We ran ωB97M(2)//PBE0-D3(BJ) on the gas-phase reaction Al(CH3CH(CH2)CH3)I2 → Al(CH3CH(CH2)CH3)I + I (remark: not checked against measurements) and found that its enthalpy change for the reaction at 298 K is 345.0 kJ mol⁻¹.
When the gas-phase reaction NbEt5 → NbHEt4 + C2H4 is calculated with ωB97M(2)//PBE0-D3(BJ) (remark: not checked against measurements), the ΔH(298 K) of reaction is 103.5 kJ mol⁻¹.
We ran PBE0-D3(BJ)//ωB97X-D3(BJ) on the gas-phase ligand-exchange reaction MoO₂Br₂ + AlCl₃ → MoO₂BrCl + AlBrCl₂ (remark: not checked against measurements) and found that its molar reaction enthalpy Δ_rH at T = 298 K is 5.6 kJ mol⁻¹.
When the gas-phase reaction TiCp(OMe)3 + H2 → TiH(OMe)3 + CpH is calculated with CCSD(T)//PBE0-D3(BJ) (remark: not checked against measurements), the ΔH(298 K) of reaction is 142.8 kJ mol⁻¹.
When the gas-phase reaction Al(CH3)2Br → Al(CH3)2 + Br is calculated with optB88-vdW//PBE0-D3(BJ) (remark: not checked against measurements), the enthalpy change for the reaction at 298 K is 424.6 kJ mol⁻¹.
We ran ωB97M(2)//PBE0-D3(BJ) on the gas-phase reaction Al(N(CH3)2)2(Me-amd) → Al(N(CH3)2)(Me-amd) + N(CH3)2 (Me-amd: N,N'-dimethylacetamidinate) (remark: not checked against measurements) and found that its enthalpy change for the reaction at 298 K is 397.0 kJ mol⁻¹.
We ran CCSD(T)//PBE0-D3(BJ) on the gas-phase reaction Ca(dmap)2 + H2O → Ca(OH)(dmap) + Hdmap (dmap: 1-dimethylamino-2-propoxo) (remark: not checked against measurements) and found that its ΔH(298 K) of reaction is 58.6 kJ mol⁻¹.
When the gas-phase reaction CH3C(CH2)NH2 → CH3CCH + NH3 is calculated with r²SCAN-D4//PBE0-D3(BJ) (remark: not checked against measurements), the enthalpy change for the reaction at 298 K is 146.3 kJ mol⁻¹.
We ran ωB97M(2)//PBE0-D3(BJ) on the gas-phase reaction Mo(OiPr)6 → MoH(OiPr)5 + Me2CO (remark: not checked against measurements) and found that its ΔH(298 K) of reaction is 137.8 kJ mol⁻¹.
We ran ωB97M(2)//PBE0-D3(BJ) on the gas-phase reaction TaBr4 → TaBr3 + Br (remark: not checked against measurements; a ground state's spin is unsure) and found that its enthalpy change for the reaction at 298 K is 372.5 kJ mol⁻¹.
When the gas-phase reaction Sc(acac)3 → Sc(CH3C(O)CHC(CH2)O)(acac) + Hacac (Hacac: acetylacetone (enol), acac: acetylacetonate) is calculated with PBE0-D3(BJ) (remark: not checked against measurements), the enthalpy change for the reaction at 298 K is 275.0 kJ mol⁻¹ and the Δ_rS(298 K, 1 bar) is 186 J/(mol K).
When the gas-phase oxidative addition of SiH₂Cl₂ to RhCl(CO)₂ to form RhH(SiHCl₂)Cl(CO)₂ is calculated with PW6B95-D3(BJ)//ωB97X-D3(BJ) (remark: the same calculation in ωB97M-V missed its lab check on transition metals' reaction enthalpies), the molar reaction enthalpy Δ_rH at T = 298 K is -83.3 kJ mol⁻¹.
We ran CCSD(T)//PBE0-D3(BJ) on the gas-phase reaction PI3 + H2O → PI2(OH) + HI (remark: not checked against measurements) and found that its ΔH(298 K) of reaction is 4.2 kJ mol⁻¹.
We ran ωB97M-V//ωB97X-D3(BJ) on the gas-phase ligand exchange Hf(N(CH3)2)4 + AlH3 → HfH(N(CH3)2)3 + AlH2(N(CH3)2) (remark: not checked against measurements) and found that its molar reaction enthalpy Δ_rH at T = 298 K is -6.5 kJ mol⁻¹, its Gibbs free energy change for the reaction at 100 °C and 1 bar is -10.3 kJ mol⁻¹, its Gibbs free energy change for the reaction at 200 °C and 1 bar is -12.8 kJ mol⁻¹, its Gibbs free energy change for the reaction at 300 °C and 1 bar is -15.5 kJ mol⁻¹ and its Gibbs free energy change for the reaction at 400 °C and 1 bar is -18.4 kJ mol⁻¹.
We ran r²SCAN-D4//ωB97X-D3(BJ) on the abstraction reaction Al(C₂H₅)₃ + OH → Al(C₂H₄)(C₂H₅)₂ + H₂O in the gas phase and found that its molar reaction enthalpy Δ_rH at T = 298 K is -138.5 kJ mol⁻¹.
When the gas-phase reaction AlH2Cl → AlHCl + H is calculated with r²SCAN-D4//PBE0-D3(BJ) (remark: not checked against measurements), the enthalpy change for the reaction at 298 K is 333.8 kJ mol⁻¹.
When the gas-phase reaction TeI2 + H2O → TeI(OH) + HI is calculated with PBE0-D3(BJ) (remark: not checked against measurements), the ΔH(298 K) of reaction is 102.4 kJ mol⁻¹ and the entropy change of the reaction at 298 K and 1 bar is 6 J/(mol K).
We ran PBE0-D3(BJ)//ωB97X-D3(BJ) on the gas-phase ligand exchange Rh(hfac)(CO)2 + AlH3 → RhH(CO)2 + AlH2(hfac) (hfac: hexafluoroacetylacetonate) (remark: not checked against measurements) and found that its molar reaction enthalpy Δ_rH at T = 298 K is -84.9 kJ mol⁻¹.
When the gas-phase reaction Al(MeCp)(CH3)2 → Al(MeCp) + C2H6 is calculated with CCSD(T)//PBE0-D3(BJ) (remark: not checked against measurements), the enthalpy change for the reaction at 298 K is 48.8 kJ mol⁻¹.
We ran RPBE//PBE0-D3(BJ) on the gas-phase reaction Al(MeCp)I2 → AlHI2 + cyclo[C(CH2)CHCHCHCH] (remark: not checked against measurements) and found that its enthalpy change for the reaction at 298 K is 145.7 kJ mol⁻¹.
We ran CCSD(T)//ωB97X-D3(BJ) on the gas-phase reaction MoCl5 + Si(CH3)(OSiH3)3 → Mo(CH3)Cl4 + SiCl(OSiH3)3 (second reactant: a molecular model of a methyl; surface modeled: a low-k organosilicate) (remark: not checked against measurements) and found that its molar reaction enthalpy Δ_rH at T = 298 K is -14.9 kJ mol⁻¹.
When the gas-phase ligand exchange RhH(CO)4 + AlCl3 → RhCl(CO)4 + AlHCl2 is calculated with ωB97M-V//ωB97X-D3(BJ) (remark: not checked against measurements), the molar reaction enthalpy Δ_rH at T = 298 K is 138.1 kJ mol⁻¹, the Gibbs free energy change for the reaction at 100 °C and 1 bar is 134.1 kJ mol⁻¹, the Gibbs free energy change for the reaction at 200 °C and 1 bar is 133.1 kJ mol⁻¹, the Gibbs free energy change for the reaction at 300 °C and 1 bar is 132.2 kJ mol⁻¹ and the Gibbs free energy change for the reaction at 400 °C and 1 bar is 131.2 kJ mol⁻¹.
We ran PBE0-D3(BJ)//ωB97X-D3(BJ) on the gas-phase abstraction Ru(EtCp)(dmpd) + OH → Ru(cyclo[C(CH2CH2)CHCHCHCH])(dmpd) + H2O (dmpd: 2,4-dimethylpentadienyl) (remark: the same calculation in ωB97M-V missed its lab check on transition metals' reaction enthalpies) and found that its molar reaction enthalpy Δ_rH at T = 298 K is -16.6 kJ mol⁻¹.
We ran CCSD(T)//ωB97X-D3(BJ) on the gas-phase ligand-exchange reaction PtF₆ + Al(CH₃)₃ → Pt(CH₃)F₅ + Al(CH₃)₂F (remark: not checked against measurements; a large T1 diagnostic; a species has a lower, rearranged form; strong spin-orbit coupling is left out; a species is a high-lying triplet, not what would really form) and found that its molar reaction enthalpy Δ_rH at T = 298 K is -309.2 kJ mol⁻¹.